First-principles data

thermal ALD of TiSi2 on Si-terminated C54-TiSi2(111) from Ti(N(CH3)2)4, then Si2Cl6, then H2 (doses: 10 Pa for 2 s then 100 Pa for 10 s then 100 Pa for 10 s, with 5 s purges) was studied in a mean-field microkinetic model on rev-vdW-DF2 (worse than guessing on published processes) (remark: this model missed its lab check; growth from the precursor alone may be false; the model has no sink for the precursor's carbon, so any that stays limits growth; saturation is unsure, as dense layers rebuild the surface; no growth of TiSi2, with solid C favoured; that may be false, as this functional puts deposition too far uphill; not yet steady), where its net number of Si atoms deposited per unit area per cycle at 100 °C equals 0.00 atoms/nm² and its net number of Ti atoms deposited per unit area per cycle at 100 °C equals 0.00 atoms/nm².